Simulation summary

A hydrogen-on-oxygen substitution (HO) in m-HfO2 (+1 charged defect at the triply coordinated oxygen position) was studied in HSE, where its shortest H–Hf interatomic distance equals 2.09 Å, its k_stretch(H–Hf) for the nearest Hf equals 1.4 eV/Å², its distance between H and its 2nd closest neighboring Hf atom equals 2.16 Å, its H–Hf stretching force constant for the 2nd nearest Hf atom equals 0.0 eV/Å², its distance between H and its 3rd closest Hf neighbor equals 2.18 Å and its k_stretch(H–Hf) for the 3rd nearest Hf equals 0.1 eV/Å².